DFT results

Task: estimate the r2SCAN result for P1 Ta1 [#109] (under biaxial strain of -1.6% in the (001) plane).
Answer: lowest optical-branch frequency at the BZ center (negative for an imaginary mode) 144.3 1/cm

Q: What does LDA give for RbNaPtC2 [P3m1]?
A: The average volume per atom is 22 Å³ per atom.

Q: What does HSE06 give for Al1 B2 [#191] (uniaxial [11-20] strain of +2.4%)?
A: The lowest optical-branch frequency at the BZ center (negative for an imaginary mode) is 269.5 1/cm.

Q: What does HSE06 give for Al2 As4 Sn1 Zn1 [#121]?
A: The E_form is -0.4 eV atom⁻¹.

Q: What does PBEsol give for N1 Pd1 Zr2 [#166] (constrained to the Ti₂PdN lattice)?
A: The room-temperature resistivity is 22 μΩ·cm.

Task: estimate the r2SCAN-L result for Ba2HfPtO6 [Fm-3m] (remark: doubtful).
Answer: CBM effective mass 0.49 m0

Q: What does HSE06 give for CdGaSn2 [P4/mmm] (on the lattice of InGaSn2) (remark: doubtful)?
A: The electronic density of states near the Fermi level (within about 0.2 eV) is 0.427 states/eV per atom and the average electron speed at the Fermi level is 10.66 10⁵ m/s.

Task: estimate the PBEsol result for Br1 Cl1 I2 In4 [#8].
Answer: average volume per atom 38 Å³ per atom

Q: What does r2SCAN+rVV10 give for Be2 Cd2 Se1 Te3 [#156]?
A: The average volume per atom is 27 Å³ per atom.

Task: estimate the PBEsol result for Al1 Ga1 La6 Tl4 [#12] (remark: doubtful: it relaxed to a cell whose proportions differ from the given one's by over 8%).
Answer: calculated band-gap energy 0.0 eV

Q: What does PBEsol give for Zn4Pt2GaSi [P-6m2]?
A: The C33 is 264.6 GPa, the C44 is 34.76 GPa, the isotropic Poisson ratio (VRH) is 0.344, the speed of sound (longitudinal, polycrystalline) is 4.517 km/s, the transverse wave speed c_T in a polycrystalline solid is 2.200 km/s and the Debye temperature (elastic) is 297.5 K.

Q: What does r2SCAN+D4 give for Ag2 P1 Sb1 Sr2 [#38]?
A: The electronic density of states near the Fermi level (within about 0.4 eV) is 0.056 states/eV per atom.

Q: What does r2SCAN+rVV10 give for Au2 Cd1 I4 [#121] (constrained to the Ag₂CdI₄ lattice)?
A: The calculated band-gap energy is 1.2 eV.

Task: estimate the PET-MAD-S 1.6 (machine-learned potential) result for LaYAgCu [P4mm].
Answer: lowest optical-branch frequency at the BZ center (negative for an imaginary mode) 59.86 1/cm

Q: What does r2SCAN+rVV10+SOC give for Cl2 Cs2 F2 Pb1 [#139]?
A: The hole conductivity effective mass (directional harmonic mean) is 0.670 m0.

Task: estimate the vdW-DF3-opt1 result for Ca2 Co1 La4 Ni3 [#8] (under biaxial strain of -1% in the (001) plane).
Answer: electronic density of states near the Fermi level (within about 0.2 eV) 0.876 states/eV per atom